DFT results

transition-state theory with Eckart tunneling on PW6B95-D3(BJ)//ωB97X-D3(BJ) run on gas-phase ligand exchange Al(CH3CH(CH3)O)(CH3)2 + Si2H6 → AlH(CH3CH(CH3)O)(CH3) + CH3SiH2SiH3 (remark: not checked against measurements) finished: log10 k_HPL at 100 °C (k in cm³/molecule/s) = -29.0, log10 k_HPL at 200 °C (k in cm³/molecule/s) = -26.3, log10 k_HPL at 300 °C (k in cm³/molecule/s) = -24.5, log10 k_HPL at 400 °C (k in cm³/molecule/s) = -23.3
transition-state theory with Eckart tunneling on PW6B95-D3(BJ)//ωB97X-D3(BJ) run on the gas-phase addition MoOF4 + HI → Mo(OH)F4I (remark: not checked against measurements; may be far slower at low pressure) finished: log10 k_HPL at 100 °C (k in cm³/molecule/s) = -28.5, log10 k_HPL at 200 °C (k in cm³/molecule/s) = -25.4, log10 k_HPL at 300 °C (k in cm³/molecule/s) = -23.2, log10 k_HPL at 400 °C (k in cm³/molecule/s) = -21.7
transition-state theory with Eckart tunneling on PBE0-D3(BJ)//ωB97X-D3(BJ) run on gas-phase reaction NH3 + Si(CH3)(OSiH3)3 → CH4 + Si(NH2)(OSiH3)3, second reactant: a molecular model of a methyl; surface modeled: a low-k organosilicate (remark: not checked against measurements) finished: log10 k_HPL at 100 °C (k in cm³/molecule/s) = -40.8, log10 k_HPL at 200 °C (k in cm³/molecule/s) = -35.1, log10 k_HPL at 300 °C (k in cm³/molecule/s) = -31.3, log10 k_HPL at 400 °C (k in cm³/molecule/s) = -28.5
transition-state theory with Eckart tunneling on PW6B95-D3(BJ)//ωB97X-D3(BJ) run on the gas-phase abstraction Cu(iPr-amd) + OH → Cu(CH3CH(CH2)NC(CH3)NCH(CH3)CH3) + H2O, iPr-amd: N,N'-diisopropylacetamidinate (remark: not checked against measurements; in ωB97M-V at 300 °C it's limited by collisions, so only an upper bound; overstated, as the saddle lies below the reactants; the pair may be trapped as a complex) finished: log10 k_HPL at 100 °C (k in cm³/molecule/s) = -9.3, log10 k_HPL at 200 °C (k in cm³/molecule/s) = -9.2, log10 k_HPL at 300 °C (k in cm³/molecule/s) = -9.2, log10 k_HPL at 400 °C (k in cm³/molecule/s) = -9.1
transition-state theory with Eckart tunneling on PBE0-D3(BJ)//ωB97X-D3(BJ) run on gas-phase protolysis CoCp2 + HCl → CoCpCl + CpH (remark: the same calculation in ωB97M-V missed its lab check on rates; a lower saddle may exist; needs a change of spin, so may be far slower; a path in another spin may be far faster) finished: base-10 logarithm of the bimolecular rate constant (cm³ molecule⁻¹ s⁻¹) on the doublet potential energy surface at 100 °C in the high-pressure limit = -26.7, base-10 logarithm of the bimolecular rate constant (cm³ molecule⁻¹ s⁻¹) on the doublet potential energy surface at 200 °C in the high-pressure limit = -23.8, base-10 logarithm of the bimolecular rate constant (cm³ molecule⁻¹ s⁻¹) on the doublet potential energy surface at 300 °C in the high-pressure limit = -21.9, base-10 logarithm of the bimolecular rate constant (cm³ molecule⁻¹ s⁻¹) on the doublet potential energy surface at 400 °C in the high-pressure limit = -20.6
transition-state theory with Eckart tunneling on PW6B95-D3(BJ)//ωB97X-D3(BJ) run on gas-phase silylation Pt(acac)2 + SiH4 → Pt(SiH3)(acac) + Hacac, Hacac: acetylacetone (enol), acac: acetylacetonate (remark: not checked against measurements; a far lower saddle may exist) finished: log10 k_HPL at 100 °C (k in cm³/molecule/s) = -27.8, log10 k_HPL at 200 °C (k in cm³/molecule/s) = -24.4, log10 k_HPL at 300 °C (k in cm³/molecule/s) = -22.2, log10 k_HPL at 400 °C (k in cm³/molecule/s) = -20.6
transition-state theory with Eckart tunneling on PBE0-D3(BJ)//ωB97X-D3(BJ) run on insertion reaction AlF3 + SiH2 → Al(SiH2F)F2 in the gas phase (remark: the same calculation in ωB97M-V missed its lab check on rates; in ωB97M-V at 300 °C it's limited by collisions, so only an upper bound; overstated, as the saddle lies below the reactants; may be far slower at low pressure) finished: log10 k_HPL at 100 °C (k in cm³/molecule/s) = -9.3, log10 k_HPL at 200 °C (k in cm³/molecule/s) = -9.3, log10 k_HPL at 300 °C (k in cm³/molecule/s) = -9.2, log10 k_HPL at 400 °C (k in cm³/molecule/s) = -9.2
transition-state theory with Eckart tunneling on PW6B95-D3(BJ)//ωB97X-D3(BJ) run on gas-phase oxygen atom transfer reaction PtCl2(CO) + N2O → PtOCl2(CO) + N2 (remark: the same calculation in ωB97M-V missed its lab check on rates; needs a change of spin, so may be far slower; strong spin-orbit coupling is left out) finished: base-10 logarithm of the bimolecular rate constant in cm³ molecule⁻¹ s⁻¹ for the singlet path at 100 °C in the high-pressure limit = -29.1, base-10 logarithm of the bimolecular rate constant in cm³ molecule⁻¹ s⁻¹ for the singlet path at 200 °C in the high-pressure limit = -25.7, base-10 logarithm of the bimolecular rate constant in cm³ molecule⁻¹ s⁻¹ for the singlet path at 300 °C in the high-pressure limit = -23.4, base-10 logarithm of the bimolecular rate constant in cm³ molecule⁻¹ s⁻¹ for the singlet path at 400 °C in the high-pressure limit = -21.7
transition-state theory with Eckart tunneling on PBE0-D3(BJ)//ωB97X-D3(BJ) run on the gas-phase silylation SiF4 + Si2H6 → SiH3SiF3 + SiH3F (remark: not checked against measurements) finished: log10 k_HPL at 100 °C (k in cm³/molecule/s) = -45.7, log10 k_HPL at 200 °C (k in cm³/molecule/s) = -39.0, log10 k_HPL at 300 °C (k in cm³/molecule/s) = -34.5, log10 k_HPL at 400 °C (k in cm³/molecule/s) = -31.4
transition-state theory with Eckart tunneling on r2SCAN-D4//ωB97X-D3(BJ) run on gas-phase protolysis MoCp(CO)2(NO) + HI → MoI(CO)2(NO) + CpH (remark: the same calculation in ωB97M-V missed its lab check on rates) finished: log10 k_HPL at 100 °C (k in cm³/molecule/s) = -25.2, log10 k_HPL at 200 °C (k in cm³/molecule/s) = -22.9, log10 k_HPL at 300 °C (k in cm³/molecule/s) = -21.3, log10 k_HPL at 400 °C (k in cm³/molecule/s) = -20.2
transition-state theory with Eckart tunneling on PW6B95-D3(BJ)//ωB97X-D3(BJ) run on the gas-phase silylation Al(C2H5)3 + Si2H6 → Al(C2H5)2(SiH3) + SiH3CH2CH3 (remark: not checked against measurements) finished: log10 k_HPL at 100 °C (k in cm³/molecule/s) = -30.0, log10 k_HPL at 200 °C (k in cm³/molecule/s) = -26.9, log10 k_HPL at 300 °C (k in cm³/molecule/s) = -24.8, log10 k_HPL at 400 °C (k in cm³/molecule/s) = -23.3
transition-state theory with Eckart tunneling on PW6B95-D3(BJ)//ωB97X-D3(BJ) run on the gas-phase protolysis GaF3 + HCOOH → Ga(HCOO)F2 + HF (remark: the same calculation in ωB97M-V missed its lab check on rates; in ωB97M-V at 300 °C it's limited by collisions, so only an upper bound; overstated, as the saddle lies below the reactants) finished: log10 k_HPL at 100 °C (k in cm³/molecule/s) = -9.4, log10 k_HPL at 200 °C (k in cm³/molecule/s) = -9.4, log10 k_HPL at 300 °C (k in cm³/molecule/s) = -9.5, log10 k_HPL at 400 °C (k in cm³/molecule/s) = -9.8